DFT results

Q: What does r2SCAN give for Mg substituting for Cu at the (211) twin boundary in θ-CuAl2 (one solute atom per 0.74 nm²) (remark: not checked against measurements; a lower, rearranged form isn't counted)?
A: The impurity segregation energy at the most favourable site with respect to a substitutional lattice site in bulk CuAl2 (negative = exothermic) is -0.71 eV.